compound; system; functional; remark; result
bare GaAs (001) slab with a c(4×4)β surface reconstruction; reaction H2Se(g) → SeH* + H* (dissociative adsorption) at the two atoms of one dimer (bare As and bare As), for the centre dimer of a block in a cell of 1.28 nm²; transition-state theory on rev-vdW-DF2//r²SCAN+rVV10; r2SCAN+rVV10 missed its lab check on barriers; "log10 of the rate of crossing the barrier in s⁻¹ (from the gas at 1 Torr, per free site, 400 °C) -3.1; log10 of the rate of crossing the barrier in s⁻¹ (from the gas at 1 Torr, per free site, 550 °C) -2.0; log10 of the rate of crossing the barrier in s⁻¹ (from the gas at 1 Torr, per free site, 700 °C) -1.2; log10 of the rate constant of crossing the barrier in s⁻¹ (from the adsorbed state, 400 °C) 4.8"
polar orthorhombic Hf0.5Zr0.5O2 (space group 29) with a cation-site Sn fraction of 6.25%; in-plane lattice fixed to the polar phase's (001) plane at 0% biaxial strain, most stable orientation of this phase, one Hf15Zr15Sn2O64 special quasirandom structure; LDA; not checked against measurements; energy relative to the polar Pca21 film 0.0 meV per formula unit
gaseous TiCl3(dmp); name: trichloro(3-dimethylaminopropyl)titanium; binary-encounter-Bethe (BEB) theory on Hartree-Fock orbitals with an ωB97M-V threshold; not checked against measurements; "total electron-impact ionization cross section at 10 eV 0.0725 Å²; total electron-impact ionization cross section at 12 eV 0.437 Å²; total electron-impact ionization cross section at 15 eV 2.84 Å²; total electron-impact ionization cross section at 20 eV 8.77 Å²; total electron-impact ionization cross section at 30 eV 17.5 Å²; total electron-impact ionization cross section at 50 eV 24.9 Å²"
β-Si3N4(0001) with 6.0 NH2 and 6.0 NH per nm²; "band of the antisymmetric Si-N stretch of NH bonded to two Si (mixed with the rock of NH2 bonded to Si; one mode per cell) at the reacting site after the step N-H* + Hf(NEtMe)4 → N-Hf(NEtMe)3* + HNEtMe, 1.5 nm² cell"; r²SCAN+rVV10; "not checked against measurements; the product may have lower forms"; infrared intensity (per cell, field normal to the surface) 1.3 km/mol